monoclinic MnAuSe4 (space group No. 10), Br incorporated on the Se sublattice (next to 2 Au and 1 Mn), 12.5% Br by optB88-vdW → density of states N(E) averaged over approximately E_F ± 0.4 eV 0.453 states/eV per atom, spin polarisation of the electronic states near the Fermi level -33.70 %, total magnetization of the cell 3.537 Bohr magnetons, maximum local spin moment 2.274 Bohr magnetons